Calculated properties

r²SCAN run on AlSr2GeAs [P2_1/m, monoclinic] finished: average volume per atom = 29.8 Å³ per atom